When the (101) surface of rutile MoO2 (P42/mnm) (5.2 Å film) is calculated with DFT (PBEsol), the surface formation energy is 0.64 J m⁻².